Calculated properties

Q: What does HSE06 give for sodium lanthanum antimonide (Na6LaSb3) (Immm)?
A: The computed direct band gap is 1.03 eV, the density is 3.73 g/cc and the decomposition energy (negative if stable) is 74 meV/atom.

Task: estimate the HSE06 result for HfGeTe4 (Cm).
Answer: computed direct band gap 1.03 eV

Q: What does HSE06 give for Ga2Cr3O12 (R-3)?
A: The computed direct band gap is 3.70 eV.

Task: estimate the r2SCAN result for KGeNbO5 (Pna2_1).
Answer: computed direct band gap 4.04 eV

Q: What does HSE06 give for barium cadmium arsenide (Ba2CdAs2) (Pm)?
A: The computed direct band gap is 0.71 eV.

Q: What does HSE06 give for Ca2Al2SnSi6O18(OH)2·2H2O (P21/c)?
A: The computed direct band gap is 6.55 eV and the computed E_g^SOC is 6.42 eV.

Task: estimate the HSE06 result for La3BiThO4Te (P4mm).
Answer: computed direct band gap 0.79 eV and density 7.85 g/cc

Q: What does HSE06 give for Y16O21N2 (P1)?
A: The computed direct band gap is 3.21 eV, the density is 4.94 g/cc and the decomposition energy (negative if stable) is 76 meV/atom.